Q: What does harmonic transition-state theory on optB88-vdW//rev-vdW-DF2 give for SiClI3* → SiClI2* + I* on the Si-terminated TaSi2(10-12) surface (remark: the same calculation in rev-vdW-DF2 missed its lab check on barriers)?
A: The log₁₀ of the forward rate constant kf (s⁻¹) at 200 °C is 11.6, the log₁₀ of the forward rate constant kf (s⁻¹) at 300 °C is 11.8, the log₁₀ of the forward rate constant kf (s⁻¹) at 400 °C is 11.9 and the log10 of the reactive sticking coefficient at 300 °C is 0.0.

Task: estimate the DFT (LDA) result for zirconium-doped wurtzite Al0.75Sc0.25N (6.25% of the cation sites) with 2.08% compensating cation vacancies ((0001) film, εxx = εyy = -1%, single SQS cell (Al32Sc12Zr3N48), single ferroelectric domain) (remark: not checked against measurements).
Answer: stress-form piezoelectric constant (e33) 2.76 C m⁻², stress-form piezoelectric constant (e31) -0.76 C m⁻², stress-form piezoelectric constant (e15) -0.31 C m⁻² and e31,f -2.47 C m⁻²

Q: What does ωB97M-V//ωB97X-D3(BJ) give for the gas-phase dissociation Ti(CF3)(OMe)3⁻ → Ti(OMe)3⁻ + CF3 (remark: not checked against measurements)?
A: The fragmentation energy at 0 K is 3.73 eV.

Q: What does DFT-r2SCAN give for an O atom (bonded to 1 Ga and 2 Zn; to 1 In, 1 Ga and 2 Zn without the defect; 3.18 Å from the defect) at an O vacancy (charge +2; the missing O was bonded to 2 In and 2 Zn; nearest metals In at 2.4 Å, Zn at 2.4 Å, Zn at 2.5 Å, In at 2.7 Å and Ga at 3.4 Å) in low-density a-InGaZnO4 (ρ = 5.24 g/cm³) (remark: not checked against measurements; a learned potential made the glass; without the cell's charged background, about 0.2 eV higher per unit of positive charge; with the core hole its sign may differ)?
A: The initial-state O 1s core-level shift (CLS) from the mean O binding energy in the defect-free film is -0.03 eV and the initial-state O 1s core-level shift (CLS) from the same atom's binding energy in the pristine structure is -0.17 eV.

Task: estimate the DFT-PBEsol result for in-plane O diffusion at the Cu(111)/TiN(111) coincidence interface (N-terminated TiN) (4:3 surface unit cells, twist angle 30°, in-plane strain in TiN of -2.4% and -2.4%) (remark: the same calculation in r2SCAN missed its lab check; an idealized interface).
Answer: solute segregation energy from the preferred site in bulk copper (negative for binding) -0.36 eV

Task: estimate the transition-state theory with Eckart tunneling on ωB97M-V//ωB97X-D3(BJ) result for gas-phase ligand exchange between WCl5 and Si2H6 to form WHCl4 and SiH3SiH2Cl (remark: not checked against measurements; strong spin-orbit coupling is left out).
Answer: log10 P_rxn (per collision, T = 100 °C, high-pressure limit) -12.5, log10 P_rxn (per collision, T = 200 °C, high-pressure limit) -10.9, log10 P_rxn (per collision, T = 300 °C, high-pressure limit) -9.9 and log10 P_rxn (per collision, T = 400 °C, high-pressure limit) -9.2

Q: What does HSE06 on r²SCAN geometries give for an In atom (bonded to 5 O; 2.56 Å from the defect) at an O vacancy (charge +2; the missing O was bonded to 3 In; nearest metals In at 1.9 Å, In at 2.2 Å, In at 2.6 Å, In at 3.5 Å and In at 3.7 Å) in non-crystalline In–Ga–Zn oxide with [In]:[Ga]:[Zn] = 10:1:1 (remark: such values missed their lab check, which had only other elements; a learned potential made the glass; the structure isn't a minimum in HSE06; includes a lasting rearrangement of the glass)?
A: The ¹¹⁵In NMR quadrupolar coupling parameter C_Q is -336 MHz.

Q: What does DFT-r2SCAN give for scandium replacing cadmium at the intrinsic stacking fault on the (111) plane in CdTe [F-43m] (charge state +1) (remark: not checked against measurements)?
A: The dopant segregation energy at the site closest to the fault plane, taken from the side of the polar fault with the lower dopant energy, negative values meaning segregation is favored is -0.021 eV.

Q: What does DFT-r2SCAN give for polar orthorhombic (Pca21) ZrO2 with Pb on 3.12% of the cation sites and compensating vacancies on 1.56% of the O sites (stress-free, one quasi-random Zr31PbO63 cell, uniform polarization reversal through the tetragonal structure) (remark: not checked against measurements)?
A: The ΔEsw (switching barrier) is 44.0 meV per formula unit, the energy difference between the reversed and initial states at fixed dopant positions is 37.0 meV per formula unit and the Ps along c (ΔP/2) is 45.3 μC/cm².

Task: estimate the HSE06 (relaxed in HSE06) result for O_i in amorphous Ga2O3 (Fermi level at the CBM, chemical potential set by ½O2, site forming a peroxide-type O–O dimer in the 0 charge state, with Ga neighbors at 1.97 and 1.98 Å from one atom and 1.94 and 1.95 Å from the other) (remark: a learned potential made the glass; not checked against measurements, and a related check on crystals missed; one site in one model).
Answer: defect formation energy, q = 0 0.94 eV, defect formation energy, q = -1 -0.34 eV and defect formation energy, q = -2 -2.23 eV

Task: estimate the r²SCAN ΔSCF on r²SCAN+rVV10 geometries result for an O atom (in CO; bonded to C) of reacted COS (split into CO (on Ni) and S (on Al and Ni)) on bare NiAl(110) (coverage 1.08 per nm²) (remark: not checked against measurements; other products may be lower).
Answer: ΔEB(O 1s) relative to C-bonded O in COS gas with the surface's pre-adsorption work function added -3.22 eV, O 1s CLS in the initial-state approximation, relative to O bonded to C in gas-phase COS, after addition of the adsorbate-free slab's work function 0.19 eV and final-state contribution to the O 1s core-level shift relative to O bonded to C in gas-phase COS, with the work function of the adsorbate-free surface added -3.41 eV

Task: estimate the DLPNO-CCSD(T)/CBS//B3LYP-D4 plus ωB97M-V/SMD solvation result for the aqueous cleavage of the Si-O bond of Si(OSiH3)(OH)F-OSiH3 (a cluster model of SiO2) by HF2⁻ (3 further explicit waters, etchant at 1 mol/L, associative path) (remark: this method missed its lab check).
Answer: relative Gibbs energy of the pre-reactive complex (25 °C, separated reactants as zero) 23.2 kJ mol⁻¹, Gibbs free energy of the first transition state (Si-F bond formation and 2 H transfers) relative to the separated reactants at 25 °C 49.3 kJ mol⁻¹, G(adduct intermediate) − G(separated reactants) at 25 °C 13.1 kJ mol⁻¹, G(TS2) − G(separated reactants) for Si–O bond breaking with H transfer at 25 °C 48.4 kJ mol⁻¹ and Gibbs energy ΔG of the post-reactive complex relative to the reactants at infinite separation (25 °C) -0.5 kJ mol⁻¹

Task: estimate the ωB97M-V//ωB97X-D3(BJ) result for gaseous WClBr3 (name: tribromochlorotungsten).
Answer: W 5d character of the added electron's orbital in the geometry-optimised anion 70 %, Br 4p character of the added electron's orbital in the geometry-optimised anion 20 %, Cl 3p character of the added electron's orbital in the geometry-optimised anion 6 % and r.m.s. radius of the attached electron's orbital in the geometry-optimised anion 1.8 Å

Task: estimate the DFT-r2SCAN result for an In atom (neighbours O at 2.05, 2.08, 2.16, 2.22 and 2.25 Å; nearest metal Zn at 3.02 Å; 2.57 Å from the defect) at interstitial H (charge +1; as a hydroxyl; nearest metals In at 2.6 Å, Ga at 2.6 Å, In at 2.6 Å, Ga at 2.6 Å and In at 2.9 Å) in non-crystalline In–Ga–Zn oxide with [In]:[Ga]:[Zn] = 2:1:1 (remark: not checked against measurements; a learned potential made the glass; includes a lasting rearrangement of the glass; without the cell's charged background, about 0.2 eV higher per unit of positive charge; with the core hole its sign may differ).
Answer: initial-state In 1s core-level shift (CLS) from the mean In binding energy in the defect-free film -0.02 eV and initial-state In 1s core-level shift (CLS) from the same atom's binding energy in the pristine structure -0.24 eV

Task: estimate the scalar-relativistic PBE0 result for an isolated pair of neutral Te and Ta atoms (lowest electronic state found, head-on collision, by centre-of-mass energy) (remark: not checked against measurements; lacks spin-orbit coupling, which matters here).
Answer: turning-point distance for a collision energy of 1 eV 1.964 Å, turning-point distance for a collision energy of 3 eV 1.900 Å, turning-point distance for a collision energy of 10 eV 1.756 Å, turning-point distance for a collision energy of 30 eV 1.545 Å and turning-point distance for a collision energy of 100 eV 1.257 Å

Task: estimate the PBE0-D3(BJ)//ωB97X-D3(BJ) result for the gas-phase dissociative electron attachment e⁻ + W(O)Me → WMe + O⁻ (remark: not checked against measurements).
Answer: 0 K thermochemical threshold energy 5.71 eV

Q: What does r²SCAN molecular dynamics give for the recoil ejection of O from the surface of clean (-111) surface of monoclinic ZrO2 (O sitting 0.45 Å below the top atom, 3-fold coordinated to substrate Zr, kicked straight out along the normal, lateral cell area 1.33 nm², 0 K) (remark: not checked against measurements; from the kinematics of one elastic head-on hit from behind, so not a sputtering threshold)?
A: The lowest helium-ion bombardment energy capable of producing the threshold recoil is 15.9 eV, the lowest neon-ion bombardment energy capable of producing the threshold recoil is 10.3 eV, the lowest argon-ion bombardment energy capable of producing the threshold recoil is 12.5 eV, the lowest krypton-ion bombardment energy capable of producing the threshold recoil is 18.9 eV, the lowest xenon-ion bombardment energy capable of producing the threshold recoil is 26.3 eV and the electron energy at which the maximum energy transfer T_max equals the threshold recoil energy is 69.6 keV.

Task: estimate the transition-state theory on RPBE//r²SCAN+rVV10 result for the ligand transfer F* + SiCl4 → Cl* + SiFCl3, which hands Cl to a top Zn atom (originally bonded to 4 F and 1 O) on (10-10) surface of fluorinated wurtzite-type ZnO, 11.9 F atoms/nm² (periodic surface cell, 1.34 nm² in area) (remark: r2SCAN+rVV10 missed its lab check on barriers; the surface is metastable, as it has a lower form).
Answer: log10 of the rate per empty site in s⁻¹ for gas-phase reactant at 1 Torr crossing the barrier at 150 °C -14.7, log10 of the rate per empty site in s⁻¹ for gas-phase reactant at 1 Torr crossing the barrier at 250 °C -11.7 and log10 of the rate per empty site in s⁻¹ for gas-phase reactant at 1 Torr crossing the barrier at 350 °C -9.6

Task: estimate the B2GP-PLYP-D3(BJ)//ωB97X-D3(BJ) result for the fragmentation of an isolated TiCl(OH)3 molecule into TiCl(OH)2⁻ and OH upon electron attachment (remark: not checked against measurements; a ground state's spin is unsure).
Answer: 0 K thermochemical threshold energy 3.91 eV

Task: estimate the scalar-relativistic Hartree-Fock result for a single gas-phase pair of neutral C and As atoms (pair energy minus the sum of the isolated-atom energies, lowest state found) (remark: not checked against measurements).
Answer: two-body interaction energy at 0.4 Å separation 818.1 eV, two-body interaction energy at 0.45 Å separation 581.4 eV, two-body interaction energy at 0.5 Å separation 421.9 eV, two-body interaction energy at 0.6 Å separation 237.0 eV, two-body interaction energy at 0.7 Å separation 143.0 eV and two-body interaction energy at 0.8 Å separation 89.85 eV

Task: estimate the DFT-r2SCAN result for wurtzite ZnO with Cd on 25% of the cation sites ((0001) film at -1% biaxial strain, one quasi-random Zn36Cd12O48 cell, single domain) (remark: the same calculation in r2SCAN+rVV10 missed its lab check).
Answer: d33,eff of a clamped film along the film normal 6.17 pm/V

Q: What does ωB97X-D3(BJ) give for gaseous Ge(SH)4⁻ (doublet, anion of: tetrakis(sulfanyl)germane)?
A: The vibrational zero-point energy is 1.011 eV.

Task: estimate the RPBE//r²SCAN+rVV10 result for the reaction SiH4(g) → SiH3* + H* (dissociative adsorption; SiH3 goes to the Al atom and H to the N atom) at two top atoms that surface each other across a trough (bare Al and bare N) on clean (10-10)-oriented AlN surface (slab model with a 1.23 nm² lateral cell) (remark: r2SCAN+rVV10 missed its lab check on barriers).
Answer: activation energy from the adsorbed state 0.54 eV, apparent barrier referenced to separated reactants 0.51 eV and reverse barrier 1.55 eV

Q: What does DFT-r2SCAN give for Heusler LuCu2In [Fm-3m] (remark: not checked against measurements)?
A: The closed hole pocket share of the Fermi surface area is 57 % and the closed electron pocket share of the Fermi surface area is 43 %.

Q: What does DFT-HSE06 give for an N vacancy near the interface of SiO2 on Si3N4 (0.7 Å into the amorphous Si3N4 from interface 1, at a site bonded to 3 Si) (remark: one site in one model; a metastable level; this method missed its lab check; includes rebonding)?
A: The vertical CTL (0 → -1) referenced to the VBM of a-Si3N4 is 3.94 eV, the lattice relaxation energy following the vertical 0 → -1 transition is 1.16 eV, the vertical CTL (-1 → 0) referenced to the VBM of a-Si3N4 is 1.60 eV, the lattice relaxation energy following the vertical -1 → 0 transition is 1.18 eV and the mass-weighted displacement ΔQ between charge states 0 and -1 is 3.4 amu^½ Å.

Q: What does rev-vdW-DF2//r²SCAN+rVV10 give for the reaction MoO2Cl2 → MoO2Cl* + Cl* at a full inhibitor layer of 3-hexyne (bound by hexyne → C6H9* + ½ H2; 3.0 per nm²) on bare Pt(111) (1.67 nm² cell) (remark: not checked against measurements)?
A: The ΔE_rxn (separated reactants → adsorbed products) is 1.25 eV.

Task: estimate the DFT-r2SCAN result for a Zn atom (bonded to 4 O; 2.70 Å from the defect) at interstitial H (charge +1; as a hydroxyl; nearest metals Zn at 2.5 Å, Zn at 2.7 Å, In at 2.7 Å, Zn at 2.7 Å and Ga at 2.8 Å) in non-crystalline In–Ga–Zn oxide with [In]:[Ga]:[Zn] = 1:3:6 (remark: not checked against measurements; a learned potential made the glass; includes a lasting rearrangement of the glass; without the cell's charged background, about 0.2 eV higher per unit of positive charge; with the core hole its sign may differ).
Answer: initial-state Zn 1s core-level shift (CLS) from the mean Zn binding energy in the defect-free film 0.04 eV and initial-state Zn 1s core-level shift (CLS) from the same atom's binding energy in the pristine structure -0.10 eV

Task: estimate the DFT-PBEsol result for Mn diffusion along the coincidence interface of Cu(111) with Si-terminated 3C-SiC(111) (13:9 surface unit cells, twist angle 13.9°, in-plane strain in SiC of -1.4% and -1.4%) (remark: the same calculation in r2SCAN missed its lab check; an idealized interface).
Answer: Em of the substitutional Mn–Cu vacancy pair along [-101] 1.11 eV and Em of the substitutional Mn–Cu vacancy pair along [1-21] 1.11 eV

Task: estimate the scalar-relativistic r²SCAN result for a single gas-phase pair of neutral Tl and Bi atoms (lowest of the calculated electronic states).
Answer: highest occupied one-electron energy level at an internuclear separation of 0.45 Å -2.87 eV, highest occupied one-electron energy level at an internuclear separation of 0.5 Å -2.74 eV, highest occupied one-electron energy level at an internuclear separation of 0.6 Å -3.11 eV, highest occupied one-electron energy level at an internuclear separation of 0.7 Å -1.97 eV, highest occupied one-electron energy level at an internuclear separation of 0.8 Å -2.04 eV and highest occupied one-electron energy level at an internuclear separation of 0.9 Å -2.07 eV

Q: What does r²SCAN+rVV10 on rescaled rev-vdW-DF2 geometries give for Ta_W in the outermost atomic layer of W(110) (remark: the same calculation in rev-vdW-DF2 missed its lab check on pure metals)?
A: The substitutional energy of Ta at the W site (μ_Ta and μ_W from the pure solids) is -0.72 eV and the energy change on moving the impurity to this site from an equivalent site 4.4 Å below the surface is -0.19 eV.

Task: estimate the r²SCAN+rVV10 with HSE06 band edges result for Al in an interstitial position in ZnTe [F-43m] (remark: a lower state may be missing; the guest may have taken a host atom's site).
Answer: zero-phonon line (ZPL) for electron capture at q = +2 1.75 eV, reorganization energy for electron capture by the q = +2 defect 0.29 eV, mean energy of the phonons coupled to electron capture by a center of charge +2 23 meV, lower bound on the electron–phonon coupling strength (Huang–Rhys S) for electron capture at defect charge +2 12.4, classical barrier height Eb for radiationless electron capture at defect charge +2 1.87 eV and full width at half maximum of the emission band at 300 K for electron capture at charge +2 0.30 eV

Task: estimate the HSE06 on r²SCAN geometries result for an O atom (bonded to 2 In and 2 Zn; 2.65 Å from the defect) at an O vacancy (charge 0; the missing O was bonded to 2 In and 1 Zn; nearest metals In at 1.7 Å, Zn at 1.8 Å, In at 1.9 Å, In at 3.3 Å and Zn at 3.3 Å) in non-crystalline In–Ga–Zn oxide with [In]:[Ga]:[Zn] = 3:1:1 (remark: such values missed their lab check; a learned potential made the glass; it may ionize in a larger cell; includes a lasting rearrangement of the glass).
Answer: ¹⁷O quadrupole coupling C_Q (eQV_zz/h) -2.99 MHz